DFT results

iridium (#225), randomly placed S atoms on Ir sites, 5.8 per 100 lattice sites | PBEsol (remark: not fully relaxed) | density of states at the Fermi level 0.90 states/(eV atom)